DFT results

Formula, Functional, Remark, Reaction energy with each species adsorbed separately [eV]
"SiI2CH2CHCH2* → CH2CHCH2* + SiI2* step on the Si-terminated PtSi(011) surface, indexed with b < a < c", optB88-vdW//rev-vdW-DF2, not checked against measurements, 0.38